## Ti5Ga2As2 (Cmce)
r2SCAN results
nearest neighbours (Ga–Ga): 2.51 Å
nearest neighbours (Ti–As): 2.59 Å

## tetragonal Sr<sub>2</sub>CrO<sub>3</sub>Br (P4/nmm)
r²SCAN+U+rVV10 results
electrons per atom (filled shells, Cr 3d): 4.1
band centre from the valence band top (filled shells, Cr 3d): -2.40 eV
electrons per atom (filled shells, O 2p): 5.2
band centre from the valence band top (filled shells, O 2p): -2.98 eV
electrons per atom (filled shells, Br 4p): 5.7
band centre from the valence band top (filled shells, Br 4p): -3.37 eV

## trigonal Gd<sub>2</sub>H<sub>2</sub>I<sub>3</sub>Br (P3m1)
r²SCAN+rVV10 results
electrons per atom (filled shells, Gd 5d): 2.0
electrons per atom (filled shells, Gd 4f): 7.1
band centre from the valence band top (filled shells, Gd 4f): -4.21 eV
electrons per atom (filled shells, H 1s): 1.2
band centre from the valence band top (filled shells, H 1s): -2.41 eV
electrons per atom (filled shells, I 5p): 5.2

## La2Pt3AgZn4 (P-4m2)
r2SCAN results
energy of formation: -0.74 eV per atom

## tetragonal ordered Mg<sub>0.4</sub>Cd<sub>0.6</sub>Se (I-4m2)
r²SCAN+rVV10 shifted to the HSE06 gap results
refractive index at 589 nm (across c): 2.51
refractive index at 589 nm (along c): 2.49

## monoclinic vanadium molybdenum fluoride (V<sub>2</sub>MoF<sub>8</sub>) (C2/m)
r²SCAN+U results
bulk over shear modulus: 2.55
longitudinal sound speed: 5.46 km/s
transverse sound speed: 2.77 km/s
mean sound speed: 3.10 km/s
Debye temperature: 395 K
minimum lattice thermal conductivity: 1.1 W/(m K)

## Hf3Cu (P4/mmm)
r2SCAN results
absorption of a small sphere in water (400 to 700 nm): 17 μm²/μm³
absorption of a small sphere in water (700 to 1350 nm): 4.4 μm²/μm³

## Cs2KNpCl6 (R-3m)
r²SCAN+U results
net moment: 0.40 μB per atom